Simulation summary

PdNiSi₂ [Pmm2, No. 25] was studied in SevenNet-l3i5 (machine-learned potential) (remark: doubtful: it relaxed to a cell whose proportions differ from the given one's by over 8%; without LO-TO splitting), where its highest optical phonon frequency at Γ equals 435 cm^-1. Within PET-OMAD-S (machine-learned potential), Ta₅Nb [P2/m, No. 10] (remark: without LO-TO splitting) is found to have a highest optical phonon frequency at Γ of 166 cm^-1. NbVP₂ [Imm2, No. 44] was studied in PET-MAD-S 1.6 (machine-learned potential) (remark: without LO-TO splitting), where its highest optical phonon frequency at Γ equals 389 cm^-1. Within MACE-MPA-0 (machine-learned potential), MoSi₃C₄ [P3m1, No. 156] (remark: without LO-TO splitting) is found to have a highest optical phonon frequency at Γ of 809 cm^-1. Pt₃Ag₂ [C2/m, No. 12] was studied in PET-MAD-S 1.6 (machine-learned potential) (remark: without LO-TO splitting), where its highest optical phonon frequency at Γ equals 185 cm^-1. PdNiAg2 [Pmmm] was studied in EAM (force field) (remark: without LO-TO splitting), where its highest optical phonon frequency at Γ equals 210 cm^-1. Within PBEsol, SrAgNiAs2 [I-4m2] (remark: without LO-TO splitting) is found to have a highest optical phonon frequency at Γ of 220 cm^-1. Fe₅CoNi₂ [Cmm2, No. 35] was studied in MACE-MPA-0 (machine-learned potential) (remark: without LO-TO splitting), where its highest optical phonon frequency at Γ equals 268 cm^-1. Within MACE-MPA-0 (machine-learned potential), Pd₂GaSb [Pmn2₁, No. 31] (remark: without LO-TO splitting) is found to have a highest optical phonon frequency at Γ of 175 cm^-1. Within EAM (force field), W₂Mo₅ [C2/m, No. 12] (remark: without LO-TO splitting) is found to have a highest optical phonon frequency at Γ of 265 cm^-1. Within SevenNet-l3i5 (machine-learned potential), NbSiC2 [P3m1] (remark: without LO-TO splitting) is found to have a highest optical phonon frequency at Γ of 707 cm^-1. Within PET-MAD-S 1.6 (machine-learned potential), HfW₂TiO₈ [Cmmm, No. 65] (remark: without LO-TO splitting) is found to have a highest optical phonon frequency at Γ of 785 cm^-1. MoCoSi [Pnma, No. 62] was studied in MACE-MPA-0 (machine-learned potential) (remark: without LO-TO splitting), where its highest optical phonon frequency at Γ equals 393 cm^-1. Within PET-OMat-S (machine-learned potential), MoCrSi₂ [P2₁, No. 4] (remark: without LO-TO splitting) is found to have a highest optical phonon frequency at Γ of 443 cm^-1. Within MACE-MPA-0+D3(BJ) (machine-learned potential), ordered In₀.₅Ga₀.₅Se [Pmn2₁, No. 31] (remark: without LO-TO splitting) is found to have a highest optical phonon frequency at Γ of 262 cm^-1. Y₂CdZrO₆ [P2₁/c, No. 14] was studied in PBE (remark: without LO-TO splitting), where its highest optical phonon frequency at Γ equals 685 cm^-1. ordered AlP₀.₂As₀.₈ [I-4m2, No. 119] was studied in PBEsol (remark: without LO-TO splitting), where its highest optical phonon frequency at Γ equals 427 cm^-1. Within rVV10, ordered GeS₀.₅Se₀.₅ [P2₁/m, No. 11] (remark: without LO-TO splitting) is found to have a highest optical phonon frequency at Γ of 283 cm^-1. In4AlAs2Sb3 [R3m] was studied in PBE (remark: without LO-TO splitting), where its highest optical phonon frequency at Γ equals 303 cm^-1. Within PBEsol, CoCu [P-6m2] (remark: without LO-TO splitting) is found to have a highest optical phonon frequency at Γ of 284 cm^-1. In₃PAsSb [P3m1, No. 156] was studied in PBEsol (remark: without LO-TO splitting), where its highest optical phonon frequency at Γ equals 288 cm^-1. ordered Hf₀.₅Zr₀.₅N [P4/mmm, No. 123] was studied in PET-OMAD-S (machine-learned potential) (remark: without LO-TO splitting), where its highest optical phonon frequency at Γ equals 525 cm^-1. Zr2PtNi [Amm2] was studied in PET-OMat-S (machine-learned potential) (remark: without LO-TO splitting), where its highest optical phonon frequency at Γ equals 186 cm^-1. Au₃CuSn₄ [C2/m, No. 12] was studied in PET-OMAD-S (machine-learned potential) (remark: without LO-TO splitting), where its highest optical phonon frequency at Γ equals 204 cm^-1.